First-principles data

r²SCAN+U+rVV10 gives (VO)2F4·3H2O (space group C2/c, #15) a mean vibrational wavenumber of the V sublattice of 347 cm-1, a mean vibrational wavenumber of the O sublattice of 433 cm-1, a mean vibrational wavenumber of the H sublattice of 1668 cm-1 and a mean vibrational wavenumber of the F sublattice of 313 cm-1.
r²SCAN predicts that Y2TeO6 (space group P21/c, #14) has a mean vibrational wavenumber of the Y sublattice of 185 cm-1, a mean vibrational wavenumber of the Te sublattice of 264 cm-1 and a mean vibrational wavenumber of the O sublattice of 446 cm-1.
r²SCAN+rVV10 gives In2S5 (space group Cc, #9) a mean vibrational wavenumber of the In sublattice of 112 cm-1 and a mean vibrational wavenumber of the S sublattice of 240 cm-1.
r²SCAN gives heidornite (Na2Ca3B5O8(SO4)2(OH)2Cl) a mean vibrational wavenumber of the O sublattice of 538 cm-1.
r²SCAN predicts that Pr2Ru2O7 pyrochlore has a mean vibrational wavenumber of the Pr sublattice of 133 cm-1, a mean vibrational wavenumber of the Ru sublattice of 230 cm-1 and a mean vibrational wavenumber of the O sublattice of 415 cm-1.
r²SCAN gives Sr2Sn(OH)8 (space group P21/c) a mean vibrational wavenumber of the Sr sublattice of 130 cm-1, a mean vibrational wavenumber of the Sn sublattice of 199 cm-1, a mean vibrational wavenumber of the O sublattice of 384 cm-1 and a mean vibrational wavenumber of the H sublattice of 1651 cm-1.
r²SCAN gives ZnGeO3 (space group C2/c, #15) a mean vibrational wavenumber of the Zn sublattice of 171 cm-1, a mean vibrational wavenumber of the Ge sublattice of 296 cm-1 and a mean vibrational wavenumber of the O sublattice of 473 cm-1.
r²SCAN+U gives trirutile Fe2TeO6 a mean vibrational wavenumber of the Fe sublattice of 247 cm-1, a mean vibrational wavenumber of the Te sublattice of 254 cm-1 and a mean vibrational wavenumber of the O sublattice of 463 cm-1.
r²SCAN+rVV10 gives Ba2MgGa2As4 (space group C2/m, #12) a mean vibrational wavenumber of the Ba sublattice of 79 cm-1, a mean vibrational wavenumber of the Mg sublattice of 178 cm-1, a mean vibrational wavenumber of the Ga sublattice of 154 cm-1 and a mean vibrational wavenumber of the As sublattice of 141 cm-1.
r²SCAN gives ZrNi2P2 (space group I4/mmm, #139) a mean vibrational wavenumber of the Zr sublattice of 132 cm-1, a mean vibrational wavenumber of the Ni sublattice of 185 cm-1 and a mean vibrational wavenumber of the P sublattice of 323 cm-1.
r²SCAN+U predicts that K2VBr2F4 (space group Fmmm, #69) has a mean vibrational wavenumber of the K sublattice of 116 cm-1, a mean vibrational wavenumber of the V sublattice of 319 cm-1, a mean vibrational wavenumber of the Br sublattice of 97 cm-1 and a mean vibrational wavenumber of the F sublattice of 271 cm-1.
r²SCAN+rVV10 predicts that Gd2SnI2 (space group P-3m1, #164) has a DOS-weighted average phonon frequency ω_av of 93 cm-1, a Debye temperature from the mean phonon frequency of 178 K, a width of the widest forbidden frequency range between phonon bands of 0 cm-1, a ZPE of 17.3 meV atom⁻¹ and a specific heat capacity at constant volume c_V (T = 298 K) of 0.178 J/(g K).
r²SCAN predicts that MgMnTiS4 (space group Imma, #74) has a mean vibrational wavenumber of the Mg sublattice of 250 cm-1, a mean vibrational wavenumber of the Mn sublattice of 149 cm-1, a mean vibrational wavenumber of the Ti sublattice of 172 cm-1 and a mean vibrational wavenumber of the S sublattice of 230 cm-1.
r²SCAN gives Ra2PbO4 (space group I4/mmm, #139) a mean vibrational wavenumber of the Ra sublattice of 75 cm-1, a mean vibrational wavenumber of the Pb sublattice of 145 cm-1 and a mean vibrational wavenumber of the O sublattice of 300 cm-1.
r²SCAN gives NaTm(SO4)2 (space group P21/m, #11) a mean vibrational wavenumber of the Na sublattice of 167 cm-1, a mean vibrational wavenumber of the Tm sublattice of 131 cm-1, a mean vibrational wavenumber of the S sublattice of 697 cm-1 and a mean vibrational wavenumber of the O sublattice of 517 cm-1.
r²SCAN+rVV10 predicts that MgBe2Te3 (space group Cc) has a mean vibrational wavenumber of the Mg sublattice of 244 cm-1, a mean vibrational wavenumber of the Be sublattice of 411 cm-1 and a mean vibrational wavenumber of the Te sublattice of 110 cm-1.